Calculated properties

SnZn2SiO6 (R3, #146) by HSE06 (remark: doubtful: it includes the strain energy of another functional's geometry) → energy of mixing from ZnSnO3 and ZnSiO3 in the R3c structure 13.31 meV/atom